First-principles data

Compound & Space group & Functional & Mean separation ⟨d⟩ between calcium and its 12 closest neighbors [angstrom] \\
\hline
Ca2IrGaO6 & C2/m & DFT-r2SCAN & 2.737 \\